Simulation summary

Compound & Space group & Case & Theory & Computed band gap [eV] \\
\hline
rhombohedral NaGdSe2 & R-3m & - & HSE06 hybrid DFT & 2.4 \\
orthorhombic Mn5In & Cmmm & - & PBEsol+DMFT & 0.0 \\
trigonal In2CoAu3Sn3 & P3m1 & on the lattice of In2AgAu3Sn3 & r²SCAN+rVV10 & 0.0 \\
monoclinic C6H20Cl2N2O10 & C2/c & - & optPBE-vdW & 5.6 \\